Simulation summary

compound; system; functional; remark; inhibitor-induced shift in transition-state energy (inhibited minus uninhibited surface, each at its best site) [eV]
amorphous Al2O3 with 7.2 OH per 100 Å² of surface; "reaction O-H* + MoF6 → O-MoF5* + HF at a full inhibitor layer of acetic acid (bound by AcOH + OH* → C2H3O2* + H2O; 5.4 per nm²), A = 1.11 nm² per cell"; HSE06-D3(BJ)//r2SCAN+rVV10; "not checked against measurements; from a constrained structure, not a true saddle; one patch of a glass that a learned potential made; the constraint may raise the top; the inhibitors move aside, over an unknown barrier; the reference layer relaxed to a lower form; the slab has a lower form; the true top may be higher"; 3.36
clean copper (111) surface; "reaction Ru(tmm)(CO)3 → Ru(tmm)(CO)2* + CO* (Ru(tmm)(CO)3 = tricarbonyl(trimethylenemethane)ruthenium) at a full inhibitor layer of trichloro(propyl)silane (bound by Si(nPr)Cl3 → SiC3H7Cl2* + Cl*; 2.0 per nm²), less one molecule per cell,, A = 1.48 nm² per cell"; rev-vdW-DF2//r2SCAN+rVV10; "not checked against measurements; a higher saddle may lie on the way; the inhibitors move aside, over an unknown barrier"; -0.09